First-principles data

pristine tantalum (110) substrate, surface Ta atom (bonded to 2 H and 10 Ta; level with the adsorbate-free surface's top heavy atom; one of 3 alike) beside reacted trisilylamine (split into H3NSi3 (on Ta) and 6 × H (on Ta)), surface concentration Γ = 0.81 nm⁻² by RPBE ΔSCF on r²SCAN+rVV10 geometries (remark: its lab check passed, but had no case like this; other products may be lower) => Ta 4f7/2 binding energy (referenced to the Fermi level, calibrated to one measured line) 21.98 eV, XPS chemical shift of Ta 4f7/2 from the substrate component 0.42 eV
distorted, bare (100) slab of cubic TaN, surface Ta atom (bonded to 5 N, and to C of the adsorbate; 0.6 Å below the adsorbate-free surface's top heavy atom) beside intact adsorbed AlMe2Cl, surface concentration Γ = 0.65 nm⁻² by RPBE ΔSCF on r²SCAN+rVV10 geometries (remark: its lab check passed, but had no case like this; the thin slab distorts; the surface is metastable, as it has a lower form; the slab is probably too thin, so it may be 0.4 eV off; its calibration, in a metal, may not carry over) => Ta 4f7/2 binding energy (referenced to the Fermi level, calibrated to one measured line) 23.74 eV
bare (-111) surface of monoclinic HfO2, Ta atom (bonded to 5 N, and to O of the surface) of intact adsorbed Ta(NMe2)5, surface concentration Γ = 0.76 nm⁻² by r²SCAN ΔSCF on r²SCAN+rVV10 geometries (remark: its lab check passed, but had no case like this; partly dissociated, with a bond stretched by over 18%; its calibration, in a metal, may not carry over; less sure for a transition metal in a compound) => binding energy E_b of the tantalum 4f7/2 level with respect to the vacuum level of the surface without adsorbates (calibrated to one measured line) 30.39 eV